formula  symmetry  method  remark  result
Hf2N2S  P-3m1  r2SCAN meta-GGA  -  computed minimum vertical band gap 2.316 eV
BaSrSi4  C2221  DFT (PBEsol)  -  computed E_gap 0.0 eV
Li7O2Cl3  I4/mmm  AM05  -  average ε∞ 3.110; polarization-averaged long-wavelength refractive index 1.763; optical birefringence (extraordinary minus ordinary) -0.004
Ca3N2  C2/m  PET-MAD-S 1.6 (machine-learned potential)  without LO-TO splitting  highest Γ-point phonon frequency 537 cm^-1